DFT results

| Formula | Symmetry | Case | Functional | Remark | Result | experimental value |
|---|---|---|---|---|---|---|
| CuAlOSe | P4/nmm | - | HSE03 | - | DOS near E_F (about ±0.2 eV) 0.139 states/eV per atom | - |
| PdPt2Si4 | R-3m | - | rSCAN | - | DOS near E_F (about ±0.2 eV) 0.307 states/eV per atom | - |
| NbPt3 | Pm-3m | - | MS2 | - | DOS near E_F (about ±0.2 eV) 1.324 states/eV per atom; mean Fermi velocity ⟨v_F⟩ 2.535 10⁵ m/s | - |
| CdRuGa | Cmcm | on the lattice of MgRuGa | r²SCAN | - | DOS near E_F (about ±0.2 eV) 0.356 states/eV per atom | - |
| BaNiBiO6 | P312 | - | GGA-PBEsol | doubtful: the average over energy may be far from the value at the Fermi level itself, and can even change the other way | DOS near E_F (about ±0.2 eV) 0.958 states/eV per atom | - |
| BaNiPdP4 | I-4m2 | - | HSE06 | - | DOS near E_F (about ±0.2 eV) 0.251 states/eV per atom | - |
| TiTa4Fe5 | P4/mmm | +2.4% (001) biaxial strain | mBEEF | doubtful | DOS near E_F (about ±0.2 eV) 0.651 states/eV per atom; spin polarization ratio near the Fermi energy 55.21 %; maximum spin magnetic moment on a single atom 1.522 Bohr magnetons | - |
| Fe5CoNi2 | I4/mmm | -2% (001) biaxial strain | r²SCAN | - | DOS near E_F (about ±0.2 eV) 0.523 states/eV per atom; spin polarization ratio near the Fermi energy -49.33 %; maximum spin magnetic moment on a single atom 2.803 Bohr magnetons | - |
| Zr2CoSi2 | C2/m | - | GGA-PBEsol | - | DOS near E_F (about ±0.2 eV) 0.704 states/eV per atom | - |
| CrNi6Al | P4/mmm | in the unit cell of CrNi6Sn | GGA-PBEsol | - | DOS near E_F (about ±0.2 eV) 1.043 states/eV per atom; spin polarization ratio near the Fermi energy 57.10 % | - |
| Pd2Cd | C2/m | in the unit cell of Pd2In | optB86b-vdW | - | DOS near E_F (about ±0.2 eV) 0.449 states/eV per atom | - |
| Pb2HgTe3 | Immm | - | BLYP | - | DOS near E_F (about ±0.2 eV) 0.335 states/eV per atom | - |
| PtRhNiAl3 | P4mm | - | GGA-PBEsol | - | DOS near E_F (about ±0.2 eV) 0.360 states/eV per atom; Hill shear modulus 63.96 GPa; E_VRH 172.9 GPa; single-crystal elastic constant C11 248.5 GPa; single-crystal elastic constant C12 154.2 GPa; single-crystal elastic constant C13 181.3 GPa | - |
| L12 Fe3Ga | - | - | r2SCAN+SOC | - | DOS near E_F (about ±0.2 eV) 0.374 states/eV per atom; maximum spin magnetic moment on a single atom 2.511 Bohr magnetons; maximum absolute local orbital moment 0.045 Bohr magnetons | Fe3Ga (Fm-3m): ordered moment = 2.18 μB (for Fe, 298 K, site D) |
| Nb8In | I4/mmm | - | r2SCAN+SOC | - | DOS near E_F (about ±0.2 eV) 1.029 states/eV per atom | - |
| FePdNi | Amm2 | - | GGA-PBEsol | - | DOS near E_F (about ±0.2 eV) 0.812 states/eV per atom; spin polarization ratio near the Fermi energy -68.65 %; maximum spin magnetic moment on a single atom 2.895 Bohr magnetons | - |